Relaxed structures from a DFT study of these cases:
- an N dangling bond (backed by two Si and one Ga) with S in place of the N near the interface of Si3N4 on the polar faces of GaN
- an N dangling bond (backed by two Si and one Ga) near the interface of Si3N4 on the polar faces of GaN

They can include metastable forms and reference structures, such as a clean host or a free molecule. Learned potentials proposed many of the starting structures, and made any amorphous part.

A periodic cell (Ga75H20N145SSi50), relaxed in r2SCAN:
291
Lattice="11.4786 0 0 -0.4415 11.4701 0 -0.2932 -0.2245 23.9293" pbc="T T T"
H 7.238 10.305 0.023
N 10.16 1.232 0.444
N 0.033 6.629 0.546
N 9.182 4.404 0.687
N 1.686 0.434 0.835
N 6.992 1.968 0.793
N 3.838 2.716 0.84
N 0.761 3.567 0.838
N 6.131 4.982 0.764
N 2.168 8.858 0.825
N 10.54 9.636 0.777
N 4.301 11.094 0.785
N 3.058 5.779 0.859
N 8.304 7.356 0.926
N 5.265 8.081 0.888
N 7.417 10.407 1.01
Ga 8.737 2.5 1.251
Ga 10.135 7.842 1.345
Ga 9.233 10.973 1.312
Ga 6.529 0.277 1.446
Ga 0.404 1.679 1.357
Ga 5.692 3.173 1.406
Ga 10.95 4.876 1.418
Ga 4.752 6.264 1.41
Ga 1.785 7.032 1.362
Ga 0.842 10.184 1.38
Ga 3.37 0.904 1.454
Ga 2.583 4.089 1.462
Ga 7.845 5.562 1.458
Ga 3.917 9.339 1.487
Ga 6.999 8.616 1.554
N 0.358 1.745 3.332
N 8.798 2.508 3.265
N 10.969 4.837 3.336
N 1.694 7.094 3.345
N 10.108 7.85 3.306
N 9.223 10.941 3.29
N 6.535 0.201 3.397
N 3.474 0.953 3.401
N 5.656 3.265 3.365
N 2.571 4.007 3.403
N 7.876 5.553 3.377
N 4.816 6.322 3.379
N 3.911 9.367 3.405
N 0.817 10.127 3.354
N 7.004 8.616 3.457
Ga 1.682 0.454 3.983
Ga 10.094 1.24 3.985
Ga 7.015 2.001 3.955
Ga 3.902 2.739 4.023
Ga 0.804 3.513 3.993
Ga 9.213 4.271 3.976
Ga 6.103 5.035 4.016
Ga 3.025 5.812 3.977
Ga -0.05 6.606 4.012
Ga 8.354 7.34 4.01
Ga 2.123 8.866 4.015
Ga 10.534 9.65 3.97
Ga 7.459 10.431 3.998
Ga 4.345 11.161 4.047
Ga 5.231 8.089 4.051
N 10.098 1.227 5.946
N 7.012 1.994 5.925
N 0.811 3.516 5.946
N 9.22 4.281 5.925
N 3.023 5.813 5.94
N 8.348 7.351 5.949
N 10.533 9.651 5.928
N 7.461 10.419 5.948
N 1.69 0.462 5.953
N 3.905 2.75 5.972
N 6.118 5.041 5.958
N -0.063 6.588 5.958
N 5.23 8.105 5.983
N 2.133 8.881 5.963
N 4.346 11.165 5.988
Ga 6.564 0.211 6.583
Ga 3.449 0.97 6.61
Ga 0.384 1.738 6.617
Ga 8.771 2.498 6.574
Ga 5.677 3.25 6.585
Ga 2.577 4.032 6.59
Ga 10.983 4.794 6.588
Ga 7.892 5.56 6.553
Ga 4.784 6.311 6.588
Ga 1.714 7.093 6.59
Ga 10.107 7.883 6.597
Ga 7.009 8.631 6.569
Ga 3.897 9.379 6.605
Ga 0.812 10.155 6.614
Ga 9.222 10.916 6.602
N 6.555 0.194 8.539
N 8.774 2.503 8.523
N 5.674 3.247 8.54
N 2.577 4.031 8.546
N 10.996 4.797 8.54
N 7.893 5.575 8.488
N 4.786 6.309 8.533
N 1.719 7.098 8.532
N 10.116 7.91 8.545
N 7.005 8.634 8.511
N 3.895 9.37 8.544
N 3.451 0.972 8.562
N 0.397 1.737 8.587
N 0.823 10.153 8.582
N 9.224 10.915 8.56
Ga 9.21 4.305 9.126
Ga 6.135 5.045 9.121
Ga -0.05 6.606 9.14
Ga 8.342 7.363 9.117
Ga 5.24 8.102 9.131
Ga 10.097 1.232 9.189
Ga 7.012 1.973 9.155
Ga 3.89 2.757 9.193
Ga 0.837 3.522 9.24
Ga 3.015 5.81 9.191
Ga 2.14 8.868 9.22
Ga 7.453 10.405 9.178
Ga 4.328 11.154 9.168
Ga 1.712 0.447 9.271
Ga 10.554 9.684 9.278
N 8.353 7.387 11.034
N 10.079 1.243 11.126
N 7.017 1.951 11.114
N 3.889 2.769 11.149
N 9.199 4.34 11.052
N 6.144 5.035 11.066
N 3.009 5.814 11.138
N -0.054 6.637 11.06
N 5.255 8.079 11.069
N 7.446 10.404 11.141
N 4.294 11.116 11.103
N 1.723 0.431 11.242
N 0.835 3.534 11.239
N 2.157 8.842 11.179
N 10.568 9.74 11.307
Ga 5.689 3.245 11.622
Ga 6.492 0.159 11.717
Ga 8.787 2.558 11.701
Ga 10.962 4.87 11.661
Ga 7.877 5.631 11.708
Ga 4.798 6.289 11.678
Ga 10.1 7.902 11.737
Ga 7.013 8.604 11.695
Ga 3.94 9.312 11.749
Ga 0.363 1.712 11.846
Ga 1.679 7.061 11.819
Ga 3.49 0.973 11.857
Ga 2.609 4.068 11.926
Ga 9.149 10.997 11.859
Ga 0.936 10.115 12.003
H 3.692 1.057 13.427
H 0.255 1.502 13.385
N 6.164 -0.117 13.557
N 9.028 2.902 13.552
N 10.785 5.197 13.593
N 8.083 5.777 13.622
N 4.956 6.234 13.581
N 10.002 7.823 13.637
N 7.008 8.327 13.601
N 1.401 7.137 13.743
N 2.89 4.364 13.819
N 4.057 8.757 13.755
N 9.098 -0.074 13.906
S 5.866 3.241 13.929
H -0.025 4.529 14.007
N 1.559 9.819 13.962
Si 9.13 4.543 14.078
H 4.225 9.706 14.121
Si 8.407 7.413 14.152
Si 5.495 7.707 14.199
Si -0.218 6.831 14.27
Si 4.441 4.862 14.392
H 0.435 2.647 14.457
Si 2.383 8.348 14.482
H 9.411 10.918 14.454
Si 7.05 11.043 14.61
Si 5.695 1.147 14.662
Si 8.878 1.652 14.701
N 0.538 3.382 15.162
N 7.345 1.22 15.313
Si 2.153 3.899 15.287
Si 0.901 10.591 15.266
N 1.534 0.794 15.524
N 9.184 4.305 15.746
N 10.682 10.634 15.699
N 3.366 2.737 15.842
N 4.673 0.401 15.933
N 10.107 1.808 15.928
N 5.692 7.629 15.912
N 8.468 7.827 15.867
N -0.396 6.779 16.022
N 6.614 10.116 15.959
N 4.625 4.907 16.113
Si 10.595 3.441 16.175
N 2.808 8.027 16.17
Si -0.086 0.794 16.307
Si 3.036 1.173 16.284
H 9.017 5.096 16.354
N 1.911 5.235 16.429
Si 7.044 8.538 16.477
Si 9.805 7.572 16.909
Si 4.372 7.899 16.909
N 1.3 10.012 16.908
Si 5.294 10.814 16.949
Si 4.528 3.371 16.963
H 6.427 2.073 17.057
Si 0.463 5.735 17.169
Si 3.385 5.401 17.253
Si -0.351 10.182 17.316
N 11.044 4.193 17.619
Si 2.518 9.146 17.617
N 4.259 9.541 17.555
N 5.689 2.372 17.698
N 2.612 1.335 17.933
H 6.803 6.037 17.854
N -0.128 0.3 18.027
N 10.305 8.903 17.952
N 9.392 6.426 18.104
N 4.028 6.703 18.134
N 6.852 0.105 18.185
N 3.488 3.99 18.208
N 7.092 8.739 18.183
H 2.066 0.589 18.338
H 8.751 2.111 18.63
N 0.593 6.732 18.603
Si 7.923 5.98 18.808
Si 2.671 2.714 18.941
Si 7.374 10.345 18.896
Si 5.903 1.273 19.145
N 9.635 2.185 19.13
Si 10.048 3.868 19.06
N 8.347 4.411 19.341
N 2.102 8.836 19.35
Si 10.364 0.67 19.431
Si 10.558 6.497 19.391
N 8.98 10.658 19.515
Si 6.502 8.109 19.749
Si 10.11 9.283 19.656
Si 4.27 6.272 19.849
N 4.973 -0.074 19.953
N 1.294 3.012 19.966
Si 1.597 7.254 19.952
N 3.811 2.288 20.127
N 10.919 4.957 20.085
N 5.422 4.895 20.174
N 2.557 5.845 20.284
N 7.497 6.841 20.269
N 9.895 7.76 20.333
N 4.895 7.912 20.302
N 6.638 9.744 20.331
N 6.393 2.466 20.364
Si 7.11 4.027 20.443
N 2.14 0.308 20.514
Si 1.118 4.638 20.618
N -0.03 9.876 20.614
Si 1.715 10.053 20.594
Si 3.773 0.729 20.802
Si 4.89 3.361 20.758
Si 4.78 9.731 20.814
N 10.987 0.925 21.145
Si 1.128 1.587 21.06
H -0.39 10.689 21.129
Si 8.692 7.362 21.486
H 0.163 8.225 21.533
N 0.701 7.359 21.572
N 3.137 9.872 21.686
Si 7.259 10.089 21.929
N 8.361 0.279 22.153
N 7.361 4.289 22.179
N 0.771 4.821 22.327
N 8.201 8.738 22.332
N 4.514 3.632 22.416
N 9.545 6.018 22.372
N 5.528 10.145 22.414
H 7.561 0.818 22.507
N 4.076 0.935 22.477
Si 9.802 1.253 22.505
N 1.673 2.295 22.54
N 10.118 3.027 22.523
H 5.497 6.116 22.564
Si -0.164 6.23 22.657
Si 8.967 4.388 22.841
Si 5.785 4.718 22.945
Si 3.426 2.402 23.049
Si 0.378 3.345 23.047
Si 4.049 10.825 22.967
H 1.933 8.631 23.732
H 10.174 9.395 23.686
H 7.956 7.288 23.845
H 5.011 7.911 23.797

A periodic cell (Ga75H20N145SSi50), relaxed in r2SCAN:
291
Lattice="11.4786 0 0 -0.4415 11.4701 0 -0.2932 -0.2245 23.9293" pbc="T T T"
H 7.24 10.299 0.02
N 10.16 1.233 0.443
N 0.031 6.63 0.545
N 9.181 4.404 0.686
N 1.686 0.434 0.828
N 6.992 1.968 0.788
N 3.837 2.718 0.84
N 0.76 3.568 0.836
N 6.131 4.982 0.766
N 2.167 8.857 0.822
N 10.539 9.636 0.775
N 4.301 11.095 0.783
N 3.057 5.778 0.856
N 8.303 7.355 0.925
N 5.264 8.08 0.885
N 7.417 10.405 1.007
Ga 8.736 2.499 1.252
Ga 10.134 7.842 1.346
Ga 9.233 10.971 1.311
Ga 6.53 0.276 1.445
Ga 0.404 1.679 1.357
Ga 5.692 3.172 1.408
Ga 10.949 4.875 1.419
Ga 4.75 6.264 1.412
Ga 1.785 7.031 1.362
Ga 0.842 10.185 1.378
Ga 3.369 0.904 1.453
Ga 2.582 4.09 1.465
Ga 7.845 5.561 1.46
Ga 3.916 9.339 1.485
Ga 6.997 8.615 1.553
N 0.358 1.741 3.329
N 8.798 2.504 3.263
N 10.968 4.832 3.336
N 1.693 7.09 3.344
N 10.108 7.846 3.304
N 9.223 10.937 3.287
N 6.535 0.198 3.394
N 3.473 0.95 3.399
N 5.655 3.261 3.365
N 2.571 4.003 3.404
N 7.876 5.548 3.377
N 4.815 6.317 3.379
N 3.91 9.364 3.401
N 0.817 10.124 3.35
N 7.003 8.611 3.454
Ga 1.682 0.45 3.984
Ga 10.094 1.235 3.983
Ga 7.015 1.997 3.956
Ga 3.902 2.735 4.024
Ga 0.803 3.509 3.995
Ga 9.213 4.266 3.978
Ga 6.103 5.03 4.017
Ga 3.024 5.808 3.979
Ga -0.05 6.601 4.013
Ga 8.354 7.335 4.01
Ga 5.229 8.085 4.049
Ga 2.123 8.862 4.014
Ga 10.534 9.646 3.968
Ga 7.459 10.427 3.996
Ga 4.344 11.157 4.045
N 10.098 1.22 5.942
N 7.013 1.989 5.923
N 0.81 3.508 5.948
N 9.221 4.272 5.925
N 3.022 5.805 5.94
N 8.349 7.342 5.946
N 10.534 9.643 5.923
N 7.459 10.411 5.942
N 1.69 0.456 5.952
N 3.905 2.743 5.973
N 6.118 5.034 5.957
N -0.062 6.579 5.957
N 5.228 8.098 5.98
N 2.134 8.873 5.96
N 4.344 11.158 5.983
Ga 6.562 0.204 6.579
Ga 3.45 0.962 6.613
Ga 0.382 1.728 6.619
Ga 8.773 2.489 6.577
Ga 5.677 3.243 6.586
Ga 2.577 4.023 6.591
Ga 10.982 4.786 6.591
Ga 7.893 5.551 6.555
Ga 4.784 6.304 6.587
Ga 1.714 7.086 6.59
Ga 10.108 7.875 6.595
Ga 7.009 8.622 6.563
Ga 3.897 9.374 6.605
Ga 0.812 10.148 6.612
Ga 9.221 10.908 6.598
N 6.551 0.188 8.529
N 8.778 2.49 8.525
N 5.674 3.239 8.541
N 2.576 4.02 8.547
N 10.995 4.785 8.544
N 7.895 5.561 8.49
N 4.785 6.298 8.531
N 1.72 7.089 8.531
N 10.117 7.896 8.541
N 7.003 8.618 8.5
N 3.896 9.364 8.544
N 9.223 10.9 8.548
N 3.452 0.962 8.566
N 0.394 1.723 8.588
N 0.824 10.144 8.577
Ga 9.21 4.29 9.134
Ga 6.135 5.037 9.121
Ga -0.049 6.596 9.139
Ga 8.343 7.353 9.113
Ga 5.24 8.093 9.127
Ga 10.095 1.207 9.201
Ga 7.014 1.963 9.152
Ga 3.89 2.747 9.193
Ga 0.835 3.506 9.239
Ga 3.014 5.8 9.189
Ga 2.14 8.861 9.217
Ga 7.449 10.393 9.165
Ga 4.333 11.146 9.177
Ga 1.711 0.436 9.272
Ga 10.554 9.674 9.275
N 8.354 7.373 11.03
N 10.077 1.194 11.132
N 7.018 1.944 11.106
N 9.199 4.319 11.066
N 6.145 5.028 11.07
N 3.008 5.801 11.136
N -0.049 6.618 11.064
N 5.25 8.066 11.061
N 7.428 10.386 11.101
N 4.302 11.109 11.118
N 1.725 0.421 11.244
N 3.891 2.759 11.151
N 0.833 3.516 11.239
N 2.159 8.832 11.177
N 10.576 9.716 11.28
Ga 5.695 3.234 11.611
Ga 10.968 4.852 11.645
Ga 6.51 0.149 11.721
Ga 8.794 2.504 11.707
Ga 7.876 5.625 11.706
Ga 4.795 6.284 11.675
Ga 10.104 7.893 11.723
Ga 7.01 8.602 11.687
Ga 3.943 9.303 11.741
Ga 1.684 7.053 11.817
Ga 3.491 0.961 11.863
Ga 0.349 1.687 11.85
Ga 2.607 4.054 11.917
Ga 9.127 10.929 11.908
Ga 0.928 10.103 11.99
H 3.693 1.053 13.432
H 0.263 1.53 13.394
N 9.018 2.932 13.524
N 6.253 -0.033 13.577
N 10.806 5.203 13.618
N 8.1 5.789 13.642
N 4.934 6.238 13.581
N 10.011 7.821 13.624
N 6.994 8.276 13.572
N 1.413 7.141 13.746
N 2.88 4.366 13.815
N 4.067 8.767 13.751
N 8.66 11.021 13.782
S 5.846 3.255 13.927
H 0.003 4.534 14.013
Si 9.17 4.571 13.997
N 1.564 9.821 13.965
Si 8.411 7.443 14.144
H 4.241 9.713 14.123
Si 5.5 7.707 14.189
Si -0.208 6.856 14.269
Si 4.426 4.871 14.388
H 9.422 10.706 14.393
H 0.438 2.636 14.46
Si 2.397 8.357 14.48
Si 7.185 11.137 14.595
Si 5.707 1.166 14.671
Si 8.712 2.24 15.055
N 0.547 3.384 15.158
Si 2.162 3.911 15.287
Si 0.908 10.586 15.273
N 7.366 1.302 15.375
N 1.518 0.795 15.528
N 9.071 4.021 15.682
N 10.697 10.598 15.725
N 3.356 2.744 15.845
N 4.677 0.42 15.931
N 5.708 7.66 15.903
N 8.472 7.86 15.857
N 6.644 10.182 15.934
N 10.116 1.815 16.003
N -0.415 6.78 16.017
N 4.615 4.915 16.111
Si 10.681 3.408 16.22
N 2.821 8.029 16.17
Si -0.111 0.751 16.305
Si 3.025 1.177 16.283
H 8.595 4.601 16.366
N 1.903 5.245 16.429
Si 7.054 8.599 16.448
Si 9.79 7.583 16.907
Si 4.391 7.911 16.902
N 1.33 10.024 16.92
Si 5.314 10.831 16.93
Si 4.513 3.38 16.966
H 6.394 2.056 17.059
Si 0.464 5.773 17.165
Si 3.381 5.418 17.254
Si -0.32 10.17 17.339
N 4.281 9.554 17.547
N 11.015 4.251 17.611
Si 2.545 9.154 17.623
N 5.677 2.388 17.706
H 6.806 6.043 17.845
N 2.608 1.347 17.933
N -0.118 0.292 18.039
N 10.318 8.898 17.965
N 9.388 6.437 18.104
N 4.037 6.715 18.132
N 6.854 0.127 18.188
N 3.477 4.004 18.209
N 7.096 8.763 18.168
H 2.06 0.603 18.338
N 0.596 6.747 18.605
H 8.705 2.127 18.772
Si 7.921 5.998 18.808
Si 2.666 2.724 18.943
Si 7.375 10.362 18.891
Si 5.896 1.28 19.148
N 9.652 2.201 19.134
Si 10.04 3.886 19.075
N 8.338 4.418 19.33
Si 10.373 0.674 19.434
Si 10.556 6.517 19.389
N 2.114 8.844 19.353
N 8.979 10.669 19.518
Si 6.502 8.127 19.734
Si 10.108 9.292 19.661
Si 4.272 6.285 19.848
N 4.969 -0.064 19.952
N 1.282 3.022 19.96
Si 1.601 7.266 19.957
N 3.803 2.3 20.131
N 10.918 4.975 20.083
N 5.421 4.904 20.172
N 2.559 5.855 20.283
N 7.491 6.855 20.263
N 9.89 7.77 20.339
N 4.897 7.925 20.296
N 6.637 9.758 20.326
N 6.39 2.477 20.363
Si 7.101 4.041 20.443
N 2.139 0.317 20.514
Si 1.117 4.648 20.619
N -0.027 9.88 20.616
Si 1.717 10.062 20.595
Si 3.771 0.738 20.804
Si 4.885 3.37 20.761
Si 4.779 9.741 20.812
Si 1.126 1.593 21.061
H -0.386 10.694 21.134
N 10.99 0.926 21.151
Si 8.686 7.37 21.488
H 0.164 8.233 21.535
N 0.7 7.365 21.572
N 3.137 9.88 21.686
Si 7.256 10.099 21.925
N 8.36 0.288 22.151
N 7.36 4.299 22.176
N 0.768 4.828 22.325
N 8.195 8.746 22.331
N 4.513 3.64 22.418
N 9.541 6.023 22.37
N 5.528 10.154 22.41
H 7.563 0.824 22.518
N 4.077 0.942 22.477
Si 9.802 1.256 22.509
N 1.675 2.305 22.537
N 10.118 3.032 22.52
H 5.497 6.121 22.567
Si -0.167 6.236 22.658
Si 8.966 4.392 22.842
Si 5.784 4.723 22.949
Si 0.377 3.351 23.046
Si 4.049 10.832 22.967
Si 3.426 2.408 23.051
H 1.932 8.63 23.729
H 10.174 9.395 23.683
H 7.954 7.283 23.844
H 5.009 7.908 23.795

A periodic cell (Ga75H20N145SSi50, charge +2), relaxed in r2SCAN:
291
Lattice="11.4786 0 0 -0.4415 11.4701 0 -0.2932 -0.2245 23.9293" pbc="T T T"
H 7.236 10.306 0.022
N 10.163 1.231 0.443
N 0.033 6.632 0.544
N 9.184 4.403 0.687
N 6.992 1.969 0.793
N 3.84 2.718 0.839
N 0.759 3.568 0.839
N 6.13 4.983 0.761
N 2.171 8.861 0.818
N 10.54 9.638 0.771
N 4.302 11.097 0.785
N 1.686 0.446 0.887
N 3.053 5.779 0.903
N 8.303 7.356 0.923
N 5.265 8.083 0.882
N 7.417 10.407 1.009
Ga 8.737 2.502 1.258
Ga 10.128 7.845 1.348
Ga 9.232 10.972 1.317
Ga 0.381 1.696 1.374
Ga 5.696 3.177 1.414
Ga 10.946 4.88 1.425
Ga 4.773 6.272 1.413
Ga 1.767 7.048 1.374
Ga 0.837 10.17 1.381
Ga 6.535 0.276 1.453
Ga 3.396 0.91 1.468
Ga 2.575 4.067 1.473
Ga 7.848 5.564 1.461
Ga 3.92 9.34 1.491
Ga 7 8.618 1.556
N 0.359 1.746 3.336
N 8.799 2.508 3.264
N 10.97 4.838 3.337
N 1.696 7.095 3.344
N 10.11 7.852 3.303
N 0.82 10.132 3.347
N 9.225 10.942 3.289
N 6.537 0.203 3.398
N 3.474 0.955 3.405
N 5.658 3.265 3.366
N 2.572 4.012 3.405
N 7.876 5.554 3.376
N 4.813 6.321 3.374
N 3.912 9.369 3.404
N 7.004 8.617 3.456
Ga 1.683 0.456 3.994
Ga 10.091 1.238 3.99
Ga 7.017 2.001 3.964
Ga 3.907 2.742 4.03
Ga 0.802 3.517 4.001
Ga 9.212 4.273 3.981
Ga 6.106 5.036 4.019
Ga 3.026 5.815 3.989
Ga -0.053 6.607 4.016
Ga 8.355 7.341 4.013
Ga 2.128 8.87 4.019
Ga 10.532 9.651 3.972
Ga 7.461 10.43 4.002
Ga 5.234 8.092 4.053
Ga 4.35 11.16 4.053
N 10.101 1.229 5.946
N 7.014 1.996 5.927
N 0.814 3.517 5.949
N 9.223 4.282 5.926
N 3.025 5.814 5.943
N 8.351 7.352 5.949
N 10.537 9.653 5.926
N 7.463 10.42 5.948
N 1.692 0.463 5.956
N 3.906 2.752 5.974
N 6.119 5.043 5.957
N -0.059 6.589 5.958
N 5.232 8.105 5.982
N 2.135 8.882 5.961
N 4.347 11.167 5.989
Ga 6.567 0.212 6.585
Ga 3.452 0.97 6.614
Ga 0.385 1.738 6.62
Ga 8.774 2.5 6.577
Ga 5.681 3.252 6.588
Ga 2.579 4.033 6.595
Ga 10.984 4.796 6.59
Ga 7.895 5.562 6.554
Ga 4.787 6.313 6.592
Ga 1.715 7.094 6.593
Ga 10.109 7.884 6.596
Ga 7.012 8.631 6.569
Ga 3.9 9.379 6.606
Ga 0.814 10.156 6.617
Ga 9.224 10.917 6.602
N 6.558 0.195 8.54
N 8.778 2.504 8.525
N 5.677 3.248 8.544
N 11 4.798 8.542
N 7.896 5.576 8.489
N 4.79 6.31 8.536
N 1.723 7.098 8.535
N 10.119 7.91 8.545
N 7.008 8.634 8.511
N 3.899 9.371 8.544
N 3.454 0.974 8.565
N 0.401 1.738 8.589
N 2.58 4.032 8.551
N 0.827 10.155 8.584
N 9.228 10.916 8.559
Ga 9.213 4.305 9.125
Ga 6.139 5.047 9.12
Ga -0.048 6.607 9.138
Ga 8.345 7.364 9.115
Ga 5.245 8.103 9.13
Ga 10.101 1.233 9.188
Ga 7.017 1.974 9.153
Ga 3.894 2.758 9.192
Ga 0.839 3.522 9.239
Ga 3.02 5.811 9.189
Ga 2.144 8.869 9.216
Ga 7.458 10.405 9.172
Ga 4.332 11.155 9.164
Ga 1.715 0.45 9.271
Ga 10.556 9.684 9.272
N 8.358 7.388 11.035
N 10.086 1.245 11.127
N 7.022 1.952 11.116
N 9.203 4.341 11.054
N 6.15 5.036 11.069
N 3.016 5.812 11.143
N -0.05 6.638 11.063
N 5.261 8.08 11.071
N 7.452 10.404 11.138
N 4.297 11.116 11.102
N 1.729 0.434 11.249
N 3.894 2.769 11.157
N 0.84 3.536 11.243
N 2.161 8.841 11.18
N 10.571 9.739 11.305
Ga 5.699 3.246 11.612
Ga 6.499 0.157 11.704
Ga 8.793 2.559 11.697
Ga 10.965 4.87 11.657
Ga 7.884 5.632 11.703
Ga 4.806 6.291 11.674
Ga 10.104 7.903 11.731
Ga 7.019 8.607 11.691
Ga 3.945 9.313 11.739
Ga 0.366 1.714 11.848
Ga 1.684 7.061 11.804
Ga 9.153 10.998 11.849
Ga 3.498 0.97 11.856
Ga 2.613 4.065 11.909
Ga 0.934 10.115 11.983
H 3.728 1.057 13.432
H 0.256 1.516 13.391
N 6.17 -0.125 13.549
N 9.027 2.903 13.554
N 10.788 5.196 13.595
N 8.088 5.782 13.623
N 4.96 6.237 13.585
N 10.01 7.822 13.638
N 7.015 8.335 13.605
N 1.418 7.119 13.746
N 2.902 4.367 13.836
N 4.063 8.756 13.759
N 9.101 -0.075 13.903
S 5.869 3.238 13.933
H -0.025 4.525 14.004
N 1.547 9.791 13.963
Si 9.131 4.542 14.079
H 4.23 9.708 14.118
Si 8.413 7.418 14.153
Si 5.504 7.714 14.199
Si -0.218 6.823 14.273
Si 4.472 4.864 14.404
H 9.415 10.914 14.446
H 0.438 2.655 14.459
Si 2.4 8.341 14.481
Si 5.693 1.138 14.643
Si 7.055 11.033 14.601
Si 8.881 1.647 14.694
N 0.536 3.385 15.172
N 7.342 1.214 15.303
Si 2.139 3.914 15.307
Si 0.897 10.575 15.266
N 1.539 0.782 15.518
N 9.183 4.308 15.75
N 10.681 10.629 15.702
N 3.352 2.754 15.849
N 4.673 0.408 15.926
N 10.105 1.806 15.93
N 5.7 7.627 15.914
N 8.475 7.828 15.871
N -0.389 6.78 16.027
N 6.613 10.115 15.957
N 4.641 4.909 16.125
Si 10.587 3.439 16.181
N 2.818 8.019 16.173
Si -0.089 0.79 16.302
Si 3.04 1.167 16.269
H 9.011 5.101 16.353
N 1.917 5.243 16.445
Si 7.051 8.538 16.478
Si 9.81 7.573 16.912
Si 4.385 7.897 16.914
N 1.301 10.003 16.908
Si 5.301 10.821 16.942
Si 4.543 3.376 16.965
H 6.436 2.071 17.06
Si 0.459 5.736 17.175
Si 3.397 5.407 17.263
Si -0.35 10.181 17.318
N 4.255 9.546 17.544
N 11.045 4.194 17.625
Si 2.518 9.144 17.622
N 5.687 2.36 17.694
N 2.61 1.336 17.92
H 6.812 6.034 17.856
N -0.12 0.301 18.028
N 10.311 8.901 17.959
N 9.403 6.43 18.114
N 4.037 6.707 18.143
N 6.85 0.104 18.183
N 3.494 3.986 18.207
N 7.093 8.74 18.184
H 2.006 0.613 18.287
H 8.754 2.111 18.637
N 0.599 6.729 18.612
Si 7.931 5.978 18.81
Si 2.678 2.705 18.942
Si 7.377 10.347 18.896
Si 5.897 1.266 19.149
N 9.64 2.184 19.133
Si 10.053 3.864 19.066
N 8.359 4.414 19.35
Si 10.368 0.671 19.432
Si 10.566 6.499 19.401
N 2.109 8.832 19.351
N 8.983 10.66 19.512
Si 10.111 9.289 19.655
Si 6.51 8.114 19.75
Si 4.282 6.275 19.856
N 4.978 -0.087 19.954
N 1.314 3.01 19.978
Si 1.607 7.253 19.955
N 3.837 2.273 20.105
N 10.94 4.956 20.088
N 5.431 4.894 20.169
N 2.568 5.844 20.288
N 7.509 6.846 20.271
N 9.896 7.764 20.341
N 4.904 7.912 20.306
N 6.645 9.747 20.335
N 6.4 2.466 20.357
Si 7.122 4.023 20.446
N 2.143 0.307 20.506
Si 1.141 4.637 20.625
N -0.027 9.871 20.618
Si 1.719 10.052 20.594
Si 3.777 0.719 20.8
Si 4.896 3.359 20.755
Si 4.786 9.726 20.82
N 10.99 0.921 21.146
Si 1.129 1.578 21.062
H -0.391 10.681 21.139
Si 8.694 7.361 21.5
H 0.171 8.227 21.536
N 0.695 7.352 21.564
N 3.137 9.871 21.688
Si 7.262 10.092 21.933
N 8.362 0.282 22.154
N 7.362 4.287 22.18
N 0.783 4.817 22.333
N 8.204 8.74 22.337
N 4.51 3.632 22.41
N 9.551 6.01 22.367
N 5.531 10.143 22.416
H 7.563 0.821 22.511
N 4.078 0.933 22.474
Si 9.802 1.251 22.508
N 10.122 3.027 22.519
N 1.67 2.279 22.551
H 5.493 6.112 22.557
Si -0.162 6.226 22.663
Si 8.968 4.383 22.846
Si 5.787 4.717 22.944
Si 0.373 3.339 23.049
Si 4.055 10.824 22.97
Si 3.431 2.398 23.051
H 1.938 8.631 23.726
H 10.169 9.395 23.68
H 7.95 7.289 23.843
H 5.014 7.916 23.791
